Calculated properties

We ran rVV10 on Hf1 S5 Se1 Sn2 (No. 156) and found that its average electron effective mass is 0.52 mₑ.

We ran LDA on Cl1 Na1 Se1 Sr1 (No. 160) and found that its average electron effective mass is 0.31 mₑ.

When Pb3 S2 Se1 (No. 164) is calculated with r2SCAN (remark: doubtful), the average electron effective mass is 0.16 mₑ.

We ran LDA on Al1 Ir1 Mg1 Zr1 (No. 216) and found that its average electron effective mass is 1.20 mₑ.